DFT results

compound & space group & method & result \\
\hline
TmPO4 & I41/amd & r²SCAN & electric field gradient V$_{zz}$ at P -0.87 ×10²¹ V/m²; EFG asymmetry parameter η at the P site 0.00; electric field gradient V$_{zz}$ at O 9.03 ×10²¹ V/m²; EFG asymmetry parameter η at the O site 0.15; absolute value of eQV_zz/h at the oxygen nucleus 5.59 MHz; highest-frequency O NQR line 1.67 MHz \\
LiCdPaS$_{4}$ & Imma, #74 & r²SCAN & electric field gradient V$_{zz}$ at Li -0.063 ×10²¹ V/m²; EFG asymmetry parameter η at the Li site 0.18; absolute value of eQV_zz/h at the lithium nucleus 0.061 MHz; highest-frequency Li NQR line 0.031 MHz; electric field gradient V$_{zz}$ at Cd 7.19 ×10²¹ V/m²; EFG asymmetry parameter η at the Cd site 0.04 \\
BaCu(CO$_{3}$)F$_{2}$ & P6$_{3}$/m, #176 & r2SCAN+U & electric field gradient V$_{zz}$ at Ba -1.40 ×10²¹ V/m²; EFG asymmetry parameter η at the Ba site 0.00; absolute value of eQV_zz/h at the barium nucleus 8.01 MHz; highest-frequency Ba NQR line 4.01 MHz; electric field gradient V$_{zz}$ at Cu 25.7 ×10²¹ V/m²; EFG asymmetry parameter η at the Cu site 0.00 \\
YSc & Pnma, #62 & r²SCAN & electric field gradient V$_{zz}$ at Y -0.88 ×10²¹ V/m²; EFG asymmetry parameter η at the Y site 0.08; electric field gradient V$_{zz}$ at Sc -0.05 ×10²¹ V/m²; EFG asymmetry parameter η at the Sc site 0.65; absolute value of eQV_zz/h at the scandium nucleus 0.277 MHz; highest-frequency Sc NQR line 0.057 MHz \\
HfCuZn4 & P4/mmm & r²SCAN & electric field gradient V$_{zz}$ at Hf 9.86 ×10²¹ V/m²; EFG asymmetry parameter η at the Hf site 0.00; absolute value of eQV_zz/h at the hafnium nucleus 804 MHz; highest-frequency Hf NQR line 172 MHz; electric field gradient V$_{zz}$ at Cu -0.03 ×10²¹ V/m² \\
SrIrSiN & P4/nmm & r²SCAN & electric field gradient V$_{zz}$ at Sr -1.72 ×10²¹ V/m²; EFG asymmetry parameter η at the Sr site 0.00; absolute value of eQV_zz/h at the strontium nucleus 12.7 MHz; highest-frequency Sr NQR line 2.12 MHz; electric field gradient V$_{zz}$ at Si -4.61 ×10²¹ V/m²; EFG asymmetry parameter η at the Si site 0.00 \\
Ni2AlO4 & Imma & r2SCAN+U & electric field gradient V$_{zz}$ at Al 0.82 ×10²¹ V/m²; EFG asymmetry parameter η at the Al site 0.57; absolute value of eQV_zz/h at the aluminum nucleus 2.91 MHz; highest-frequency Al NQR line 0.826 MHz \\
La$_{3}$BiTe$_{3}$ & R-3, #148 & r2SCAN+rVV10 & electric field gradient V$_{zz}$ at La -4.01 ×10²¹ V/m²; EFG asymmetry parameter η at the La site 0.62; absolute value of eQV_zz/h at the lanthanum nucleus 20.0 MHz; highest-frequency La NQR line 4.10 MHz; electric field gradient V$_{zz}$ at Bi 2.94 ×10²¹ V/m²; EFG asymmetry parameter η at the Bi site 0.00 \\
Y$_{4}$RhInGe$_{4}$ & C2/m, #12 & r²SCAN & electric field gradient V$_{zz}$ at Rh 4.83 ×10²¹ V/m²; EFG asymmetry parameter η at the Rh site 0.59 \\
K$_{4}$RaCl$_{6}$ & Cmcm, #63 & r2SCAN+rVV10 & electric field gradient V$_{zz}$ at Ra -15.1 ×10²¹ V/m²; EFG asymmetry parameter η at the Ra site 0.69 \\
Ba$_{2}$RhZnN & P2$_{1}$/m, #11 & r2SCAN+rVV10 & electric field gradient V$_{zz}$ at Rh -2.83 ×10²¹ V/m²; EFG asymmetry parameter η at the Rh site 0.04; electric field gradient V$_{zz}$ at Zn -9.77 ×10²¹ V/m²; EFG asymmetry parameter η at the Zn site 0.74; absolute value of eQV_zz/h at the zinc nucleus 28.8 MHz; highest-frequency Zn NQR line 7.96 MHz \\
LaBi$_{2}$O$_{4}$Cl & P4/mmm, #123 & r²SCAN & electric field gradient V$_{zz}$ at Cl -0.79 ×10²¹ V/m²; EFG asymmetry parameter η at the Cl site 0.00; absolute value of eQV_zz/h at the chlorine nucleus 1.56 MHz; highest-frequency Cl NQR line 0.778 MHz \\